Calculated properties

We ran DFT-r2SCAN on the (0001) facet of trigonal GaIn2Pd2 (P-3m1) and found that its adsorption energy of intact H2S (r²SCAN) is -0.24 eV.

We ran r2SCAN+rVV10 on the (11-20) facet of trigonal CdMg5S6 (P31m) and found that its specific surface energy is 0.7 J m⁻².

We ran HSE06 with spin-orbit coupling on spinel Al2CdO4 and found that its E_g,dir − E_g (HSE06+SOC) is 0.00 eV and its HSE06 band gap reduction due to spin-orbit coupling is 0.00 eV.

When orthorhombic Al24GaN32Sc7 (Cmm2) is calculated with r2SCANh, the formation energy per atom is -1.6 eV atom⁻¹.

When orthorhombic BiMoO4 (Pnna) is calculated with DFT-r2SCAN (remark: the magnetic order is undecided), the largest local moment is 0.48 μB, the μ_0M_s is 0.13 T and the energy gain of the FM state over the most stable alternative spin configuration is 3 meV per magnetic atom.

We ran r2SCAN+U on orthorhombic AsCaFeO5 (P212121) and found that its calculated bandgap energy is 2.4 eV.

When BaSrInNbO6 (F-43m) is calculated with DFT-HSE06, the calculated E_g (direct) is 5.26 eV and the calculated SOC-corrected band gap is 5.21 eV.

We ran DFT-r2SCAN on monoclinic Ba7O72SrTe8W16 (Cm) and found that its calculated bandgap energy is 3.4 eV.

When the (001) facet of tetragonal Nd2SSi (I41/amd) is calculated with DFT-r2SCAN, the adsorption energy of intact CH4 (r²SCAN) is -0.15 eV.

When triclinic O31Zr16 (P1) (NSP calculation) is calculated with DFT-r2SCAN, the calculated bandgap energy is 1.5 eV.

We ran DFT-HSE06 on MgScAlO4 (P21/m) and found that its calculated E_g (direct) is 6.10 eV.

We ran the study of a defect (r2SCAN+rVV10, against HSE06's band edges) on interstitial Zn in 1T-TiS2 (P-3m1) and found that its E_f(defect) at E_F = (E_V + E_C)/2 for the most favorable chemical potentials is 0.05 eV and its formation energy of the interstitial with the Fermi level at midgap, referenced to the pure element is -1.17 eV.